PET-OMat-S (machine-learned potential) predicts that AlGa3P3As (Amm2) has a formation energy per atom of -0.44 eV/atom.

rVV10 predicts that NbSnS3Se (Cm) has a formation energy per atom of -0.73 eV/atom.